DFT results

| formula | symmetry | system | functional | remark | result | measured |
|---|---|---|---|---|---|---|
| NbSn2 | Fddd, #70 | (0 1 0) face, 7.4 Å slab | DFT-LDA | doubtful: it includes the strain energy of another functional's geometry | surface energy per unit area 1.46 J m-2 | - |
| CoCuGe2 | Pmn21 | - | r²SCAN | - | electronic DOS in a window of about ±0.4 eV centered on the Fermi energy 0.397 states/eV per atom | - |
| NbWMo2Ru2Al2 | P-4m2, #115 | zinc incorporated on the aluminum sublattice (site 1 of 2), 25% Zn doping | GGA-PBEsol | - | electronic DOS in a window of about ±0.4 eV centered on the Fermi energy 0.929 states/eV per atom | - |
| TaNb3P2N2 | Pm, #6 | - | r²SCAN | - | ρ 8.431 g/cm³; average nearest-neighbor distance 2.199 angstrom; a 5.243 angstrom; b lattice parameter 3.171 angstrom; c-axis lattice parameter 6.512 angstrom; β (conventional cell) 90.01 degrees | - |
| RuIrSi4 | R-3m | (11-20) surface, 3.8 Å film | DFT-LDA | doubtful: it includes the strain energy of another functional's geometry | surface energy per unit area 1.76 J m-2 | - |
| CaF2 | Pnma | (001) surface, 13.9 Å film | PBE0@PBE | - | ionization potential (IP) 9.85 eV | CaF2 (Fm-3m): ionisation energy = 11.96 eV (printed as work function, Fermi energy plus half the gap) |
| Ga7AlP6Sb2 | Pm, #6 | neutral gallium-on-antimony antisite (next to 2 Al and 2 Ga), 32-atom supercell | HSEsol | doubtful: the step to a band edge, which was taken from another method's bands, may not hold here | calculated electronic gap between occupied and empty levels 0.000 eV | - |
| Nb2AsP | Imm2 | (010) surface, 5.1 Å film | GGA-PBE | - | average nearest-neighbor distance 2.518 angstrom; slab thickness between the outermost nuclei 3.415 angstrom; closest atom–atom distance 2.462 angstrom | - |
| galena (lead monosulfide) | Fm-3m, #225 | - | HSE | - | calculated smallest direct gap 0.962 eV | smallest direct gap = 0.41 eV (rocksalt, 300 K, direct) |
| LiTi3S6 | P-3m1, #164 | - | PBE+D3(BJ) | - | electronic DOS in a window of about ±0.4 eV centered on the Fermi energy 0.353 states/eV per atom | - |
| alpha-Ga2O3 | R-3c | (0001) surface, 4.5 Å film | revPBE | - | ionization potential (IP) 6.01 eV | - |
| Sc4InN5 | I4/m, #87 | - | GGA-PBE | - | hole effective mass (harmonic mean over directions) 0.449 mₑ | - |